Q: What does r²SCAN+rVV10 give for Cs₃La₂PuSe₆ (C2/m, monoclinic)?
A: The net moment is 0.42 μB per atom.

Q: What does r2SCAN meta-GGA give for Y₄AgGa₁₂ (Im3̄m, cubic)?
A: The interband ε2 (0.5 eV) is 108, the interband ε2 (0.75 eV) is 70, the interband ε2 (1 eV) is 63, the interband ε2 (1.25 eV) is 46, the interband ε2 (1.5 eV) is 43 and the interband ε2 (2 eV) is 27.

Task: estimate the r2SCAN meta-GGA result for Ca₂Pd₃Bi₂ (C2/m, monoclinic).
Answer: interband ε2 (3 eV) 9.4 and interband ε2 (5 eV) 5.5

Task: estimate the r²SCAN+U result for tokyoite (Ba₂MnV₂O₈(OH)).
Answer: electron density of states mass 4.8 m_e, effective density of conduction states at 300 K 2.6e+20 per cm³, distance to the next conduction band of its spin 0.73 eV, distance to the conduction bottom of the other spin 1.52 eV, hole mass 4.0 m_e and hole density of states mass 4.2 m_e

Task: estimate the r2SCAN meta-GGA result for La2RhPdP2 (P-6m2).
Answer: interband ε2 (3 eV) 13 and interband ε2 (5 eV) 8.2

Task: estimate the r2SCAN meta-GGA result for Fe₆IrPt (P4/mmm, tetragonal).
Answer: unscreened plasma energy of free electrons 5.58 eV, plasmonic quality −ε1/ε2 at 633 nm 0.21, sunlight absorbed by an opaque piece 37 %, daylight through a 10 nm film 24 %, width of hyperbolic range 0.00 eV and mean interband ε2 from 800 to 2500 nm 37

Task: estimate the r²SCAN+U result for ZnFeSi2O6 (C2/c).
Answer: bulk modulus 96 GPa

Task: estimate the r2SCAN meta-GGA result for K₂PdRh₂O₆ (C2/m, monoclinic).
Answer: energy above hull 0.0 meV/atom, cohesive energy 4.22 eV/atom and density 5.41 g/cm³

Task: estimate the r²SCAN+U result for CeFe2TiO6 (P21/c).
Answer: electrons per atom (filled shells, Ce 5d) 1.4, band centre from the valence band top (filled shells, Ce 5d) -4.49 eV, electrons per atom (filled shells, Ce 4f) 0.9, band centre from the valence band top (filled shells, Ce 4f) -2.43 eV, electrons per atom (filled shells, Fe 3d) 6.1 and band centre from the valence band top (filled shells, Fe 3d) -3.54 eV

Q: What does r2SCAN meta-GGA give for Y₂PdGa₆ (Fm3̄m, cubic)?
A: The states at the Fermi level per eV per atom of its element (Y 4d) is 0.39, the states at the Fermi level per eV per atom of its element (Pd 4d) is 0.14, the states at the Fermi level per eV per atom of its element (Ga 4s) is 0.046 and the states at the Fermi level per eV per atom of its element (Ga 4p) is 0.14.

Task: estimate the r2SCAN meta-GGA result for Pr₂Sn₂O₇ (Fd3̄m, cubic).
Answer: bulk over shear modulus 1.93, longitudinal sound speed 6.61 km/s, transverse sound speed 3.65 km/s, mean sound speed 4.07 km/s, Debye temperature 505 K and minimum lattice thermal conductivity 1.3 W/(m K)

Task: estimate the r²SCAN+SOC result for YOF (Pbca, orthorhombic).
Answer: valence spin splitting 0.00 meV, valence spin splitting coefficient α 0.00 eV Å, conduction spin splitting 0.00 meV and conduction spin splitting coefficient α 0.00 eV Å

Task: estimate the r2SCAN meta-GGA result for BaY₂Mg₃ (P4/mmm, tetragonal).
Answer: plasma frequency 2.70 eV, rms Fermi velocity 2.98 ×10⁵ m/s, resistivity times mean free path 21.9 ×10⁻¹⁶ Ω m², lowest plasma frequency 2.16 eV, highest plasma frequency 2.93 eV and resistivity times mean free path along best axis 19.1 ×10⁻¹⁶ Ω m²

Q: What does r2SCAN meta-GGA give for Ag₃Cd₂RuO₆ (C2/m, monoclinic)?
A: The mean Bader basin volume (Ag) is 21.2 Å³, the mean Bader basin volume (Cd) is 14.3 Å³, the mean Bader basin volume (Ru) is 9.8 Å³ and the mean Bader basin volume (O) is 12.2 Å³.

Task: estimate the r2SCAN meta-GGA result for MgIn₂O₄ (Imma, orthorhombic).
Answer: bulk modulus 156 GPa

Q: What does r2SCAN meta-GGA give for Sc₄ZrN₅ (Immm, orthorhombic)?
A: The wavelength (dip in reflectance) is 700 nm and the reflectance (dip in reflectance) is 2 %.